{"compound": "alpha-aluminum oxide", "space_group": "R-3c", "system": "substitutional Be impurity at the Al site (BeAl), charge 0, spin 1/2, about C1 symmetry, nucleus: O with 4 Al at 1.87 to 2.03 Å, 2.46 Å from the atom with the most spin", "method": "DD-PBE0 on HSE06 geometries", "¹⁷O Fermi contact term [MHz]": -21.2, "¹⁷O anisotropic hfi parameter (A∥ − a)/2 [MHz]": -19.7, "¹⁷O quadrupolar coupling constant CQ [MHz]": -1.00, "site spin magnetisation (Voronoi-cell integration) [electrons]": 0.110}
{"compound": "monoclinic hafnia", "space_group": "P21/c", "system": "substitutional vanadium impurity at the Hf site, charge -2, spin 3/2, about C1 symmetry, nucleus: O with 3 Hf at 2.09 to 2.21 Å and 1 V at 2.28 Å, 2.28 Å from the atom with the most spin", "method": "DD-PBE0 on HSE06 geometries", "¹⁷O Fermi contact term [MHz]": -1.82, "¹⁷O anisotropic hfi parameter (A∥ − a)/2 [MHz]": 0.59, "¹⁷O quadrupolar coupling constant CQ [MHz]": 0.41, "site spin magnetisation (Voronoi-cell integration) [electrons]": 0.032}
{"compound": "monoclinic zirconium dioxide", "system": "N-Ti pair (NO–TiZr), charge +2, spin 1/2, on the O site with 3 Zr at a mean 2.09 Å, about C1 symmetry, nucleus: O with 1 N at 1.36 Å, 2 Zr at 2.26 to 2.28 Å and 1 Ti at 2.28 Å, 1.36 Å from the atom with the most spin", "method": "PBEsol on HSE06 geometries", "¹⁷O Fermi contact term [MHz]": -4.66, "¹⁷O anisotropic hfi parameter (A∥ − a)/2 [MHz]": -21.7, "¹⁷O quadrupolar coupling constant CQ [MHz]": -10.2, "site spin magnetisation (Voronoi-cell integration) [electrons]": 0.132}